* ordered Cd0.75Zn0.25Se0.5Te0.5 (space group No. 160): PET-OMat-S (machine-learned potential) bulk modulus 40 GPa
* Ag7Pt (space group C2/m): GGA-PBEsol bulk modulus 135 GPa
* CoAu4Ni2Cu (space group P4mm): GGA-PBEsol bulk modulus 188 GPa
* RuCu2Pt2Pd4 (space group No. 44): PET-OMat-S (machine-learned potential) bulk modulus 174 GPa
* CsRb3Na2Li2Te4 (space group Fmm2): PET-OMat-S (machine-learned potential) bulk modulus 16 GPa
* NbRh8 (space group No. 139): PET-OMat-S (machine-learned potential) bulk modulus 236 GPa
* Ir3GaB (space group No. 166): MACE-MPA-0 (machine-learned potential) bulk modulus 212 GPa
* Rb2CdSnTe4 (space group No. 121): PET-OMAD-S+D3(BJ) (machine-learned potential) bulk modulus 25 GPa
* InBNP (space group No. 12): rev-vdW-DF2 bulk modulus 92 GPa
* HgCuSSe (space group P3m1): PET-OMat-S (machine-learned potential) bulk modulus 56 GPa
* W3Si5C8 (space group P3m1): PET-OMAD-S (machine-learned potential) bulk modulus 223 GPa
* ordered Ga0.2Al0.8As (space group No. 119): GFN1-xTB (tight binding) bulk modulus 64 GPa
* RaMgSbH (space group P3m1): PET-MAD-S 1.6 (machine-learned potential) bulk modulus 34 GPa
* Cu4Se3 (space group I41/amd): MACE-MPA-0 (machine-learned potential) bulk modulus 48 GPa
* Cs2ReF6 (space group No. 164): SevenNet-0+D3(BJ) (machine-learned potential) bulk modulus 24 GPa
* CsVN2 (space group Fd-3m): SG4 bulk modulus 112 GPa
* Lu5Se4O (space group I4/mmm): SevenNet-l3i5 (machine-learned potential) bulk modulus 72 GPa
* SnSeS (space group P-4m2): r²SCAN+D3(BJ) bulk modulus 28 GPa
* ordered Mg0.5Cd0.5TlF3 (space group No. 123): PET-MAD-S 1.6 (machine-learned potential) bulk modulus 71 GPa
* TaMoCo3Ni3 (space group No. 38): HSE06 hybrid DFT bulk modulus 272 GPa
* CsRb2Au3Sb2 (space group No. 166): PET-OMat-S (machine-learned potential) bulk modulus 15 GPa
* Mg4LaAl3 (space group P4/mmm): PET-OMat-S (machine-learned potential) bulk modulus 47 GPa
* NbMnAl (space group No. 194): GGA-PBEsol bulk modulus 151 GPa
* NaHgPbSb (space group No. 216): vdW-DF3-opt2 bulk modulus 36 GPa